First-principles data

amorphous InGaZnO4 (cooled at 270 K/ps), O atom (bonded to 2 In and 1 Zn at 1.90 to 2.10 Å), defect-free, quenched sample 5 by DFT-r2SCAN (remark: such values missed their lab check; a learned potential made the glass; the sign means little, as η is near 1) → oxygen-17 quadrupolar coupling C_Q 5.69 MHz, quadrupolar asymmetry parameter η_Q 0.95
amorphous In-Ga-Zn oxide (In:Ga:Zn = 1:4:1), O atom (bonded to 3 Ga; 3.81 Å from the defect) at interstitial H (charge -1; as a hydroxyl; nearest metals Ga at 2.4 Å, Zn at 2.5 Å, Zn at 2.5 Å, Ga at 2.8 Å and In at 3.0 Å) by HSE06 on r2SCAN geometries (remark: such values missed their lab check; a learned potential made the glass; it may ionize in a larger cell; metals trap two of the electrons, and in HSE06 such forms are almost never as stable as charge +1) → oxygen-17 quadrupolar coupling C_Q 5.69 MHz
amorphous 2:1:1 indium-gallium-zinc oxide, O atom (bonded to 3 In and 1 Zn; 3.44 Å from the defect) at an O vacancy holding two H (charge +2; as one H on metal and a hydroxyl; the missing O was bonded to 4 In; nearest metals In at 2.0 Å, In at 2.3 Å, In at 2.4 Å, In at 2.7 Å and In at 3.6 Å) by DFT-r2SCAN (remark: such values missed their lab check; a learned potential made the glass) → oxygen-17 quadrupolar coupling C_Q -3.80 MHz, quadrupolar asymmetry parameter η_Q 0.43
amorphous 4:2:3 indium-gallium-zinc oxide, O atom (bonded to 2 In, 1 Ga and 1 Zn; 2.85 Å from the defect) at interstitial H (charge -1; as a hydroxyl; nearest metals Zn at 2.4 Å, In at 2.6 Å, In at 2.6 Å, In at 3.0 Å and In at 3.0 Å) by LAK on r2SCAN geometries (remark: such values missed their lab check; a learned potential made the glass; it may ionize in a larger cell; metals trap two of the electrons, and in HSE06 such forms are almost never as stable as charge +1; includes a lasting rearrangement of the glass; the sign means little, as η is near 1) → oxygen-17 quadrupolar coupling C_Q -3.15 MHz
amorphous 10:1:1 indium-gallium-zinc oxide, O atom (bonded to 4 In at 2.11 to 2.57 Å), quenched sample no. 1, free of defects by LAK on r2SCAN geometries (remark: such values missed their lab check; a learned potential made the glass) → oxygen-17 quadrupolar coupling C_Q 1.85 MHz
amorphous Ga2O3, O atom (bonded to 4 Ga at 1.90 to 2.10 Å), quenched sample no. 1, free of defects by DFT-r2SCAN (remark: such values missed their lab check; a learned potential made the glass) → oxygen-17 quadrupolar coupling C_Q -4.39 MHz, quadrupolar asymmetry parameter η_Q 0.43
amorphous 3:1:2 indium-gallium-zinc oxide, O atom (bonded to 2 In, 1 Ga and 1 Zn; 2.79 Å from the defect) at interstitial H (charge -1; as a hydroxyl; nearest metals Zn at 2.3 Å, Ga at 2.4 Å, Zn at 2.7 Å, In at 2.8 Å and Ga at 2.8 Å) by HSE06 on r2SCAN geometries (remark: such values missed their lab check; a learned potential made the glass; it may ionize in a larger cell; metals trap two of the electrons, and in HSE06 such forms are almost never as stable as charge +1; includes a lasting rearrangement of the glass) → oxygen-17 quadrupolar coupling C_Q 3.47 MHz
amorphous Ga-Zn oxide (Ga:Zn = 2:1), O atom (bonded to 2 Ga and 1 Zn; to 2 Ga and 2 Zn without the defect; 2.84 Å from the defect) at an O vacancy holding one H (charge -1; as H on metal; the missing O was bonded to 2 Ga and 1 Zn; nearest metals Ga at 1.3 Å, Ga at 2.0 Å, Zn at 2.1 Å, Ga at 3.1 Å and Ga at 3.3 Å) by LAK on r2SCAN geometries (remark: such values missed their lab check; a learned potential made the glass; metals trap two of the electrons, and in HSE06 such forms are almost never as stable as charge +1) → oxygen-17 quadrupolar coupling C_Q 4.64 MHz
amorphous ternary oxide containing indium and zinc in a mole ratio of 1 to 1, O atom (bonded to 3 In and 1 Zn; 2.59 Å from the defect) at an O vacancy holding two H (charge 0; as two H on metals; the missing O was bonded to 4 In; nearest metals In at 2.1 Å, In at 2.2 Å, In at 2.2 Å, In at 2.3 Å and Zn at 3.5 Å) by LAK on r2SCAN geometries (remark: such values missed their lab check; a learned potential made the glass; the sign means little, as η is near 1) → oxygen-17 quadrupolar coupling C_Q -2.82 MHz
amorphous In2O3, O atom (bonded to 4 In; 3.14 Å from the defect) at an O vacancy (charge 0; the missing O was bonded to 3 In; nearest metals In at 1.9 Å, In at 2.4 Å, In at 3.1 Å, In at 3.7 Å and In at 3.8 Å) by DFT-r2SCAN (remark: such values missed their lab check; a learned potential made the glass; the structure isn't a minimum in HSE06; it may ionize in a larger cell; includes a lasting rearrangement of the glass) → oxygen-17 quadrupolar coupling C_Q -2.02 MHz, quadrupolar asymmetry parameter η_Q 0.88
amorphous 1:3:2 indium-gallium-zinc oxide, O atom (bonded to 1 In, 1 Ga and 1 Zn; 2.52 Å from the defect) at an O vacancy holding one H (charge -1; as H on metal; the missing O was bonded to 1 In, 1 Ga and 2 Zn; nearest metals Ga at 1.5 Å, Zn at 1.9 Å, Zn at 2.6 Å, In at 2.7 Å and Ga at 3.6 Å) by DFT-r2SCAN (remark: such values missed their lab check; a learned potential made the glass; it may ionize in a larger cell; metals trap two of the electrons, and in HSE06 such forms are almost never as stable as charge +1) → oxygen-17 quadrupolar coupling C_Q 5.47 MHz, quadrupolar asymmetry parameter η_Q 0.27
amorphous ternary oxide containing indium and zinc in a mole ratio of 1 to 3, O atom (bonded to 1 In and 3 Zn; 3.27 Å from the defect) at an O vacancy (charge 0; the missing O was bonded to 2 In and 2 Zn; nearest metals Zn at 1.6 Å, In at 2.0 Å, Zn at 2.2 Å, In at 2.6 Å and Zn at 2.7 Å) by HSE06 on r2SCAN geometries (remark: such values missed their lab check; a learned potential made the glass; it may ionize in a larger cell; the sign means little, as η is near 1) → oxygen-17 quadrupolar coupling C_Q -2.39 MHz
amorphous 5:1:6 indium-gallium-zinc oxide, O atom (bonded to 2 In, 1 Ga and 1 Zn; 2.86 Å from the defect) at an O vacancy holding two H (charge 0; as two H on metals; the missing O was bonded to 1 In, 1 Ga and 1 Zn; nearest metals Zn at 1.9 Å, Ga at 1.9 Å, In at 2.3 Å, Zn at 3.4 Å and Zn at 3.5 Å) by HSE06 on r2SCAN geometries (remark: such values missed their lab check; a learned potential made the glass) → oxygen-17 quadrupolar coupling C_Q 2.94 MHz
amorphous ternary oxide containing indium and gallium in a mole ratio of 3 to 1, O atom (of a hydroxyl; neighbours Ga at 1.92 Å (which has 4 O), Ga at 2.22 Å (5 O), In at 2.47 Å (4 O); H at 0.969 Å; 0.97 Å from the defect) at interstitial H (charge -1; as a hydroxyl; nearest metals Ga at 2.4 Å, Ga at 2.5 Å, In at 2.7 Å, Ga at 2.8 Å and In at 3.0 Å) by HSE06 on r2SCAN geometries (remark: such values missed their lab check; a learned potential made the glass; it may ionize in a larger cell; metals trap two of the electrons, and in HSE06 such forms are almost never as stable as charge +1; includes a lasting rearrangement of the glass) → oxygen-17 quadrupolar coupling C_Q -6.43 MHz, quadrupolar asymmetry parameter η_Q 0.35
amorphous 1:3:6 indium-gallium-zinc oxide, O atom (bonded to 1 In, 1 Ga and 2 Zn; 2.99 Å from the defect) at an O vacancy holding one H (charge +1; as H on metal; the missing O was bonded to 1 In, 1 Ga and 2 Zn; nearest metals Ga at 1.9 Å, Zn at 2.0 Å, Zn at 2.4 Å, In at 2.8 Å and Zn at 3.6 Å) by HSE06 on r2SCAN geometries (remark: such values missed their lab check; a learned potential made the glass) → oxygen-17 quadrupolar coupling C_Q -2.20 MHz
amorphous ternary oxide containing indium and gallium in a mole ratio of 1 to 1, O atom (bonded to 1 In and 2 Ga; 3.19 Å from the defect) at an O vacancy holding one H (charge +1; as H on metal; the missing O was bonded to 2 In and 1 Ga; nearest metals In at 1.8 Å, In at 2.0 Å, Ga at 2.8 Å, In at 3.6 Å and Ga at 3.7 Å) by HSE06 on r2SCAN geometries (remark: such values missed their lab check; a learned potential made the glass; includes a lasting rearrangement of the glass) → oxygen-17 quadrupolar coupling C_Q 5.64 MHz